Computed values

At the PW91 level, InAlGa2O6 [R3, rhombohedral] shows a formation energy referenced to the R3 phases of InGa3O6 and InAl3O6 of -1.417 meV/atom.
According to PBE+D3(BJ), InAl2GaO6 [R3, rhombohedral] (remark: doubtful: it includes the strain energy of another functional's geometry) has a formation energy referenced to the R3 phases of InGa3O6 and InAl3O6 of -1.437 meV/atom.